First-principles data

Compound; Space group; System; Method; Remark; Result
BiScO4; #65; Hf_Sc, 1 out of 4; r²SCAN; doubtful; "mean distance from the doped site to its 6 nearest neighbours 2.089 Å; change in volume per atom 1.903 %"
IrCo7Ni2; C2/m; (100) surface, 18.7 Å film; GGA-PBEsol; -; "density of states within about 0.2 eV of the Fermi level 1.268 states/eV per atom; spin polarisation near the Fermi level -56.97 %; largest spin moment on one atom 1.895 μB"
InAl2AsSb2; Imm2; (010) surface, 19.4 Å film; PET-OMat-S (machine-learned potential); -; surface energy 0.5 J/m²
Zr8Ga4BC3; R-3m; -; r²SCAN; -; "density of states within about 0.4 eV of the Fermi level 0.404 states/eV per atom; energy of mixing from Zr2GaC and Zr2GaB in the R-3m structure -0.552 meV/atom"
K2HSBr; #11; -; GGA-PBEsol; -; lowest optical phonon at the zone centre (negative if imaginary) 41.81 cm⁻¹
ilmenite TiNiO3(11-20) surface; -; d_slab = 5.0 Å; LDA+U; not the ground state; electron affinity 4.7 eV
CsRbLa2O4; P-6m2; (11-20) surface, 9.3 Å film; N12; -; electron affinity 1.2 eV
YLuS3; Cmcm; -; GGA-PBEsol; -; lowest optical phonon at the zone centre (negative if imaginary) 52.73 cm⁻¹
ScNiAl2; Cmcm; (001) surface, 16.6 Å film; SevenNet-0 (machine-learned potential); -; surface energy 1.5 J/m²
AlGaS3(010) surface; #62; d_slab = 3.6 Å; GGA-PBEsol; -; electron affinity 4.0 eV
CuAg8; #148; -; r²SCAN; -; volume 17 Å³ per atom
NiRhP(10-10) surface; #189; d_slab = 5.1 Å; GGA-PBEsol; -; work function 5.0 eV